Computed values

| Compound | Space group | Case | Method | Remark | Result |
|---|---|---|---|---|---|
| Co3 Ga1 Mn2 | #65 | - | PET-OMat-S (machine-learned potential) | - | formation energy -0.16 eV/atom |
| Mg2Zn3S4Te | R3m | - | evGW0@r2SCAN | - | theoretical smallest direct gap 1.862 eV |
| BaCu2Al | R-3m | +2.25% uniaxial strain along [0001], other dimensions held | DFT-PBEsol | without LO-TO splitting | highest zone-center phonon 321 cm-1 |
| H3 I1 S1 | #160 | - | rVV10 | - | volume 17.9 Å³/atom |
| Co1 Ge1 Mn1 Zr1 | #216 | - | SevenNet-0 (machine-learned potential) | - | lowest optical phonon at the zone centre (negative if imaginary) 84.61 cm⁻¹ |
| CsPbBr₃ (cesium lead bromide) | #167 | under biaxial strain of +3% in the (0001) plane | DFT-r2SCAN | - | energy relative to the unstrained cell 6.820 meV/atom; mean in-plane stress, positive in tension 0.897 GPa |
| LaTaAs2 | R-3m | - | MACE-MPA-0 (machine-learned potential) | without LO-TO splitting | highest zone-center phonon 201 cm-1 |
| Co4 Ni1 | #87 | - | DFT-PBEsol | - | magnetic moment 1.42 μB/atom |
| NaZnP | P63/mmc | - | DFT-r2SCAN | doubtful: it includes the strain energy of another functional's geometry | formation energy -0.56 eV/atom |
| Al2 Ga1 N3 | #146 | - | DFT-PBEsol | without LO-TO splitting | highest zone-center phonon 704 cm-1 |
| SrCaAuP | F-43m | - | BEEF-vdW | without LO-TO splitting | highest zone-center phonon 154 cm-1 |
| SnAs | P63/mmc | - | rMS-RPBEl | - | theoretical band gap 0.00 eV |